Simulation summary

one fluorine atom substituting for silicon in the uppermost plane of the silicon-terminated (112) face of tetragonal WSi2, optimized geometry has F off its nominal site
functional: rev-vdW-DF2
vertical offset of F above the highest atoms of the clean substrate: 0.84 angstrom
off-centre displacement of the fluorine atom: 2.33 angstrom
closest fluorine–silicon contact distance: 1.66 angstrom
AIM atomic charge q_F: -0.87 e
max. host atom displacement: 0.41 angstrom

Si/Ti-terminated C54-TiSi2(131) with one Si atom 2.8 Å below the surface replaced by F, cell edges a₀ < b₀ < c₀
functional: rev-vdW-DF2
vertical offset of F above the highest atoms of the clean substrate: -2.94 angstrom
off-centre displacement of the fluorine atom: 0.46 angstrom
closest fluorine–titanium contact distance: 2.16 angstrom
closest fluorine–silicon contact distance: 2.61 angstrom
AIM atomic charge q_F: -0.81 e
max. host atom displacement: 0.37 angstrom